First-principles data

4H-SiC/SiO₂ heterostructure formed on the polar faces, C atom (bonded to 4 Si at 1.87 to 1.88 Å; 3.2 Å from the defect's centre; 3.8 Å into the 4H-SiC from the interface at the Si face (0001) of 4H-SiC) at a C vacancy (charge 0; 6.4 Å into the 4H-SiC from the interface at the Si face (0001) of 4H-SiC) in a stack
functional: PBEsol ΔSCF on HSE06 geometries
remark: atoms' shifts narrowly missed their lab check; one small model of the interface
core-level C 1s binding-energy shift (relative to the mean line inside the 4H-SiC without the defect): -0.10 eV
initial-state part of the C 1s shift (relative to the mean line inside the 4H-SiC without the defect): -0.04 eV
final-state (screening) part of the C 1s shift (relative to the mean line inside the 4H-SiC without the defect): -0.06 eV

bare (100)-oriented germanium surface with asymmetric dimers in a primitive (2×2) pattern, C atom (bonded to H and 2 C; C-C 1.38 to 1.48 Å) of intact adsorbed Pt(MeCp)Me3, θ = 0.78 nm⁻²
functional: PBEsol ΔSCF on r²SCAN+rVV10 geometries
remark: not checked against measurements; partly dissociated, with a bond stretched by over 18%; at best metastable, as a reacted form is lower; less sure, as electrons probably drifted into a level that the hole pulls down
core-level C 1s binding-energy shift (relative to C bonded to H, 2 C and Pt in gaseous Pt(MeCp)Me3, 1.41, 1.43 and 2.33 Å from its heavy neighbours): -1.12 eV